Simulation summary

Compound; Space group; System; Functional; Result
HgPb2O2I2; C2/m; for T = 300 K; r2SCAN+rVV10; "cubic forces at classical thermal displacements percent of harmonic 20; four phonon percent of heat carrying phonons scattering 14; tunnelling percent of conductivity 7"
o-MAX AlMo2TiC2; -; -; r2SCAN meta-GGA; "mean phonon frequency (Ti) 305 cm-1; mean phonon frequency (Mo) 201 cm-1; mean phonon frequency (Al) 255 cm-1; mean phonon frequency (C) 622 cm-1"